At the PBEsol level, the neutral Fe vacancy (V_Fe) in CrFeO₃ in R-3 (40-atom cell) shows an avg. 1NN radial relaxation around the defect (+ outward, − inward) of 0.126 Å and a largest atomic shift in the host crystal of 0.191 Å. At the PBEsol level, the neutral N vacancy (V_N) (site 4 of 8) in GeHf₅N₈ in Pm (28-atom cell) shows an avg. 1NN radial relaxation around the defect (+ outward, − inward) of 0.045 Å and a largest atomic shift in the host crystal of 0.132 Å. At the rev-vdW-DF2 level, the neutral W vacancy (V_W) in ordered W₀.₅Mo₀.₅Se₁.₅Te₀.₅ in P3m1 (24-atom cell) shows an avg. 1NN radial relaxation around the defect (+ outward, − inward) of -0.001 Å and a largest atomic shift in the host crystal of 0.356 Å. At the PBEsol level, a neutral Ni vacancy in MnNiF4 in Cmmm (24-atom cell) shows an avg. 1NN radial relaxation around the defect (+ outward, − inward) of 0.215 Å and a largest atomic shift in the host crystal of 0.239 Å. At the PBEsol level, the neutral Hf vacancy (V_Hf) (4-fold site) in ordered Hf₀.₇₅Ti₀.₂₅O₂ in I-42m (24-atom cell) shows an avg. 1NN radial relaxation around the defect (+ outward, − inward) of 0.247 Å and a largest atomic shift in the host crystal of 0.339 Å. According to PBEsol, a neutral Al-on-In antisite in InAlO3 in P63/mmc (30-atom cell) has an avg. 1NN radial relaxation around the defect (+ outward, − inward) of -0.188 Å and a largest atomic shift in the host crystal of 0.190 Å. According to r²SCAN, the neutral Sc vacancy (V_Sc) in ordered Sc₀.₇₅In₀.₂₅N in Pm-3m (32-atom cell) has an avg. 1NN radial relaxation around the defect (+ outward, − inward) of 0.137 Å and a largest atomic shift in the host crystal of 0.139 Å. According to PBEsol, the neutral Sb vacancy (V_Sb) (site 4 of 6) in GaAl₅Sb₆ in Pm (24-atom cell) has an avg. 1NN radial relaxation around the defect (+ outward, − inward) of -0.221 Å and a largest atomic shift in the host crystal of 0.855 Å. At the PBEsol level, the neutral Ir vacancy (V_Ir) in RuIr in P4/mmm (32-atom cell) shows an avg. 1NN radial relaxation around the defect (+ outward, − inward) of -0.025 Å and a largest atomic shift in the host crystal of 0.034 Å. At the PBE level, the neutral In vacancy (V_In) (site 2 of 2) in ordered In₀.₄Ga₀.₆Sb in Cm (30-atom cell) shows an avg. 1NN radial relaxation around the defect (+ outward, − inward) of -0.476 Å and a largest atomic shift in the host crystal of 0.546 Å. According to PBEsol, the neutral In vacancy (V_In) (site 3 of 4) in In₄Al₂As₃Sb₃ in P3m1 (36-atom cell) has an avg. 1NN radial relaxation around the defect (+ outward, − inward) of -0.528 Å and a largest atomic shift in the host crystal of 0.600 Å. At the PBEsol level, a neutral O vacancy (site 2 of 2) in ScInGa2O6 in R3 (40-atom cell) shows an avg. 1NN radial relaxation around the defect (+ outward, − inward) of -0.070 Å and a largest atomic shift in the host crystal of 0.528 Å. At the PBE level, the neutral N vacancy (V_N) (next to 5 Ta) in ordered Ta₀.₅Nb₀.₅N in Pm (24-atom cell) shows an avg. 1NN radial relaxation around the defect (+ outward, − inward) of -0.009 Å and a largest atomic shift in the host crystal of 0.092 Å. At the PBE level, the neutral Cl vacancy (V_Cl) (4-fold site) in KSn₂Cl₅ in Fmmm (32-atom cell) (remark: doubtful: the cell's symmetry or starting geometry may have kept it from a lower structure) shows an avg. 1NN radial relaxation around the defect (+ outward, − inward) of 0.176 Å and a largest atomic shift in the host crystal of 0.805 Å. At the PBEsol level, the neutral Ba vacancy (V_Ba) in Ba₂AlTaO₆ in Fm-3m (40-atom cell) shows an avg. 1NN radial relaxation around the defect (+ outward, − inward) of 0.033 Å and a largest atomic shift in the host crystal of 0.091 Å. According to PBE, neutral antisite In on the Ga sublattice (In_Ga) in LuIn₂GaO₆ in R3 (40-atom cell) has an avg. 1NN radial relaxation around the defect (+ outward, − inward) of 0.120 Å and a largest atomic shift in the host crystal of 0.148 Å.